Calculated properties

At the r2SCAN+SOC level, Fr3Lu2S6Y (C2/m) (remark: doubtful) shows a mean electron mass of 0.44 m_e. At the optB88-vdW level, a 2D sheet of Se6Ti2V (C2/m) (2-layer slab) shows a work function of 5.73 eV. According to PBEsol, neutral antisite iron on the rhodium sublattice (FeRh) (site 4 of 5) in FeMoRh14 (P4/mmm) (32 atoms per supercell, pure elements as reference) has a defect formation energy of 0.24 eV. At the r2SCAN level, IrLuO12Sc5 (P1) shows a theoretical band gap of 0.81 eV. According to vdW-DF3-opt2, Hf3S4Se2 (P31m) (remark: doubtful: it includes the strain energy of another functional's geometry) has an energy of formation of -1.62 eV/atom. At the HISS+SOC level, a 2D sheet of CaF12Sb2 (P-1) (2-layer slab) shows an ionization energy of 13.52 eV. According to HSE06+D3, Se6TiZr2 (P-31m) has a volume of 24.7 Å³/atom. According to HSE06, a cadmium-on-tin substitution (CdSn) in AuPdSn4 (P4/mmm) (12.5% Cd-doped) has a density of states within about 0.4 eV of the Fermi level of 0.330 states/eV per atom.